First-principles data

1. SrCaPd2Al4Si2 (C2): DFT (PBEsol) volume 18.7 A^3/atom
2. V$_2$Ag$_3$LiK$_2$O$_8$ (P$\bar{4}$, No. 81), biaxial ε$_∥$ = -2%, (001) plane: hybrid DFT (HSE06) theoretical band gap E$_g$ 3.32 eV